DFT results

ordered Ga0.5Al0.5Sb in P-4m2, point defect Pb_Al, atomically ordered alloy by r²SCAN+rVV10 → N_unpaired (q = +1) 0.0, N_unpaired (q = 0) 1, on-site magnetic moment of Pb in the 0 charge state, integrated over the PAW sphere 0.07 μ_B
gas-phase protolysis Al(CH3CH(CH3)O)(CH3)2 + PH3 → Al(CH3)2(PH2) + CH3CH(CH3)OH by ωB97X-D3(BJ) → molar reaction entropy ΔrS at T = 298 K and p = 1 bar 24.8 J/(mol K), zero-point vibrational energy contribution to the heat of reaction 6.6 kJ/mol
V_As–2F complex near the Al2O3/cation-terminated In0.5Ga0.5As(001) interface, 2.0 Å deep in In0.5Ga0.5As, from interface 1 at its cation-terminated top (001) face bordering Al2O3 by hybrid DFT (HSE06) (remark: one site in one model; shallow levels aren't counted) → sole stable charge state within the In0.5Ga0.5As band gap 1 e
Mo in Im-3m, solute Ga on the (110) surface, unreconstructed, with the step along [1-11], on the vicinal (5 4 -1) surface with terraces 11.5 Å wide, one Ga per 8.1 Å of step, with Ga in place of a top-layer Mo atom in the terrace's middle by DFT (PBEsol) → height h above the ideal (unrelaxed) terrace 0.17 angstrom, closest Ga-Mo contact 2.75 angstrom
wurtzite aluminum nitride in P6_3mc, Si_Al–Ti_Al pair, charge 0, spin 1, about C1 symmetry, nucleus: Al with 4 N at 1.85 to 1.91 Å, 2.95 Å from the atom with the most spin by r²SCAN on HSE06 geometries → aluminum-27 nuclear quadrupole coupling eQV_zz/h 1.33 MHz, ∫(ρ↑ − ρ↓) dV over the atom's Voronoi cell 0.018 electrons
CuAu-I ordered InGaAs2 in P-4m2, Sn on In's site next to a vacancy of Ga, In and Ga in alternate (001) planes (the real alloy is mostly random), charge -2 by DFT (r2SCAN) → average partial charge from Bader analysis of 2 gallium atoms 5.4 Å away from the defect center 0.64 e, Bader atomic charge at a single In site (distance to defect centre: 6.1 Å) 0.68 e
zincblende zinc selenide in F-43m, point defect Pb_Zn, spin-polarized, total moment 1 μB at charge state +1 and 0 μB at charge state 0 by HISS (remark: such values missed their lab check) → E(q = +1, Req of q = 0) − E(q = +1, Req of q = +1) 0.33 eV, Huang–Rhys S of the final charge state +1 after a vertical transition at the geometry of charge state 0 15, effective phonon energy at charge +1, +1/0 configuration coordinate 20 meV, E(q = 0, Req of q = +1) − E(q = 0, Req of q = 0) 0.37 eV, Huang–Rhys S of the final charge state 0 after a vertical transition at the geometry of charge state +1 17, effective phonon energy at charge 0, +1/0 configuration coordinate 21 meV
attack of aqueous F⁻, accompanied by NH4⁺, on SiGe (modeled by the Ge(SiH3)2(OH)-SiH3 cluster) with rupture of the Ge–Si bond, explicit solvation by 3 extra waters, 1 molar etchant in preassociated form, direct channel, not via an adduct by ωB97M-V/SMD//B3LYP-D4 (remark: this method missed its lab check) → relative electronic energy of the pre-reactive complex (separated reactants set to zero) -37.4 kJ/mol, ΔEel(INT, bond cleaved, new group on the central atom) vs. separated reactants 79.5 kJ/mol, electronic energy of the second saddle point (H transfer) relative to the separated-reactant asymptote 94.3 kJ/mol, electronic energy of the post-reactive complex measured from the reactants at infinite separation -34.7 kJ/mol
beryllium selenide in F-43m, fully relaxed (111)[11-2] shear deformation by RPBE → shear force per unit deformed area at 21% shear strain 6.47 GPa, shear force per unit deformed area at 24.5% shear strain 7.06 GPa, shear force per unit deformed area at 28% shear strain 7.55 GPa, shear force per unit deformed area at 31.5% shear strain 7.97 GPa, shear force per unit deformed area at 35% shear strain 8.31 GPa, shear force per unit deformed area at 38.5% shear strain 8.60 GPa
clean TiN(100) surface, ordered monolayer of the phosphonic acid C11H25O4P (R-PO(OH)2 → RPO3H* + ½ H2, R = 11-hydroxyundecyl) by BEEF-vdW on rev-vdW-DF2 geometries (remark: not checked against measurements; a small difference, which magnifies errors) → grafting energy per additional molecule between grafting densities of 3.20 and 3.74 nm⁻² (negative = favourable) -3.4 eV, grafting energy per additional molecule between grafting densities of 3.74 and 4.48 nm⁻² (negative = favourable) -3.5 eV
first transition state in the aqueous cleavage of the Si-O bond of Si(OH)2F-OH by water (helped by H3PO4), 3 further explicit waters, etchant at 1 mol/L, associative path; at this point: Si-O forms by ωB97M-V/SMD//B3LYP-D4 → Si–O(leaving group) Wiberg bond index 0.75, IAO-derived charge of the silicon center 1.96 e, IAO atomic charge on the departing O atom -0.90 e, Si-O WBO (bond being formed) 0.23
unsupported monoclinic θ-Al2O3(001) film (C2/m, 6 cation layers), indexed on a 11.8 × 2.9 × 5.6 Å cell, 2×1 supercell, 1 O per face each replaced by 2 F, per 34 Å² cell by LDA on r²SCAN+rVV10 geometries (remark: not checked against measurements) → ΔE_rxn per O exchanged for 2 F (clean-slab reference, HF consumed, H2O formed, negative if favored) -2.820 eV